Simulation summary

Crystal, System, Functional, Remark, Result
"AlN(0001), with three F for every four top Al atoms", "surface Al atom (bonded to 3 N; 1.8 Å below the adsorbate-free surface's top heavy atom) beside intact adsorbed EtSH, coverage 1.00 per nm²", PBEsol ΔSCF on r²SCAN+rVV10 geometries, "its lab check passed, but had no case like this; the slab has an unscreened polarization field; the slab's own field lowers the top's lines by roughly 0.55 eV against the substrate's; its calibration, in a metal, may not carry over; a bond of the surface opens", binding energy Eb of the aluminum 2p3/2 level with respect to the vacuum level of the surface without adsorbates (calibrated to one measured line) 80.57 eV
adsorbate-free Al(111), "surface Al atom (bonded to H and 8 Al; 0.3 Å above the adsorbate-free surface's top heavy atom) beside the adsorbed product of the step SiH4 → SiH3* + H*, coverage 0.91 per nm²", r²SCAN ΔSCF on r²SCAN+rVV10 geometries, "its lab check passed, but had no case like this; the product may have lower forms", "Al 2p3/2 binding energy (referenced to the Fermi level, calibrated to one measured line) 72.43 eV; aluminum 2p3/2 core-electron binding energy shift (ΔCEBE) from the same level in the substrate -0.22 eV; Al 2p3/2 CLS in the initial-state approximation, relative to the substrate peak -0.31 eV; ΔBE_final(Al 2p3/2) vs. substrate peak 0.09 eV"
bare (0001) surface of α-Al2O3, "surface Al atom (bonded to 3 O, and to F of the adsorbate; 0.4 Å above the adsorbate-free surface's top heavy atom) beside intact adsorbed SiF2, coverage 0.73 per nm²", PBEsol ΔSCF on r²SCAN+rVV10 geometries, "its lab check passed, but had no case like this; partly dissociated, with a bond stretched by over 18%; its calibration, in a metal, may not carry over; at best metastable, as a reacted form is lower", binding energy Eb of the aluminum 2p3/2 level with respect to the vacuum level of the surface without adsorbates (calibrated to one measured line) 79.25 eV